AgPd3Ba2Sb4 (P-4m2, No. 115), neutral Ag interstitial, simulation box of 30 atoms by HSE06 => density of electronic states g(E) within roughly 0.4 eV on either side of the Fermi level 0.349 states/eV per atom
fcc Ir, substitutional Pt, site fraction 1/27 by LDA => density of electronic states g(E) within roughly 0.4 eV on either side of the Fermi level 0.946 states/eV per atom
PdRuV6 (Pm-3, No. 200) by r2SCAN+SOC => density of electronic states g(E) within roughly 0.4 eV on either side of the Fermi level 0.887 states/eV per atom
Pt8Co3Fe5 (Pm, No. 6), Ru dopant on a Fe site (site 3 of 5), site fraction 1/10 by PBEsol => density of electronic states g(E) within roughly 0.4 eV on either side of the Fermi level 0.937 states/eV per atom, near-EF spin polarization -35.48 %, total magnetization of the cell 42.6 μ_B, maximum spin magnetic moment on a single atom 3.016 μ_B
TiIrGa5 (P4/mmm) by r2SCAN+SOC => density of electronic states g(E) within roughly 0.4 eV on either side of the Fermi level 0.423 states/eV per atom
La3Te2S (P-3m1, No. 164), neutral La interstitial, simulation box of 24 atoms by r2SCAN => density of electronic states g(E) within roughly 0.4 eV on either side of the Fermi level 0.567 states/eV per atom
Cu3Ni (C2/m, No. 12) by r2SCAN+rVV10 (remark: doubtful: the average over energy may be far from the value at the Fermi level itself, and can even change the other way) => density of electronic states g(E) within roughly 0.4 eV on either side of the Fermi level 0.466 states/eV per atom
GaZnBa (P63/mmc, No. 194) by LDA => density of electronic states g(E) within roughly 0.4 eV on either side of the Fermi level 0.860 states/eV per atom
MnAl6 (Cmcm), W substituting for Mn, 1 in 4 by r2SCAN+rVV10 => density of electronic states g(E) within roughly 0.4 eV on either side of the Fermi level 0.353 states/eV per atom
NiCo2Ti2Si4 (P-3m1, No. 164), Cu dopant on a Co site, 25% Cu substitution by PBEsol (remark: doubtful: the average over energy may be far from the value at the Fermi level itself, and can even change the other way) => density of electronic states g(E) within roughly 0.4 eV on either side of the Fermi level 0.435 states/eV per atom
TlSc3B (R-3m, No. 166), Se dopant on a B site, site fraction 1/7 by PBEsol => density of electronic states g(E) within roughly 0.4 eV on either side of the Fermi level 0.812 states/eV per atom
Zr5Sn3C (P63/mcm) by HSE06 => density of electronic states g(E) within roughly 0.4 eV on either side of the Fermi level 0.445 states/eV per atom
Ba5Sr4Ca4 (P-1), Y substituting for Sr, 1 in 8 by r2SCAN => density of electronic states g(E) within roughly 0.4 eV on either side of the Fermi level 1.371 states/eV per atom
HfZrNb2Sn2 (Fmm2) by HSE06 => density of electronic states g(E) within roughly 0.4 eV on either side of the Fermi level 0.434 states/eV per atom
Al8C3N4 (R-3m), Cl substituting for N (site 2 of 2), 1 in 12 by HLE17 => density of electronic states g(E) within roughly 0.4 eV on either side of the Fermi level 0.103 states/eV per atom
Ba2NiGe (R3m), neutral Ge vacancy, 28-atom cell by HSE06 => density of electronic states g(E) within roughly 0.4 eV on either side of the Fermi level 0.610 states/eV per atom
SnPd4Ba2Sb3 (C222, No. 21) by HSEsol => density of electronic states g(E) within roughly 0.4 eV on either side of the Fermi level 0.415 states/eV per atom
ordered Sn0.25Si0.75 (C2/m, No. 12), neutral Sn interstitial, simulation box of 32 atoms by LDA => density of electronic states g(E) within roughly 0.4 eV on either side of the Fermi level 0.209 states/eV per atom
CaCu2O3 (Pmmn), Ge substituting for O (3-fold site), 1 in 24 by PBEsol => density of electronic states g(E) within roughly 0.4 eV on either side of the Fermi level 0.291 states/eV per atom
NbO (Pm-3m), Li substituting for Nb, 16.7% Li by PBEsol => density of electronic states g(E) within roughly 0.4 eV on either side of the Fermi level 0.399 states/eV per atom
TaSi7C8 (Cm, No. 8), neutral antisite Si on the C sublattice (site 2 of 8), simulation box of 32 atoms by r2SCAN => density of electronic states g(E) within roughly 0.4 eV on either side of the Fermi level 0.096 states/eV per atom
Sr2Au3Sn4Ge (C222) by PBEsol => density of electronic states g(E) within roughly 0.4 eV on either side of the Fermi level 0.340 states/eV per atom
Al2Cu4TiSc (Fddd, No. 70), neutral antisite Sc on the Al sublattice, simulation box of 32 atoms by r2SCAN => density of electronic states g(E) within roughly 0.4 eV on either side of the Fermi level 0.378 states/eV per atom
W2NbTaC3 (R3m, No. 160), neutral antisite W on the Nb sublattice, simulation box of 28 atoms by HSE06 => density of electronic states g(E) within roughly 0.4 eV on either side of the Fermi level 0.378 states/eV per atom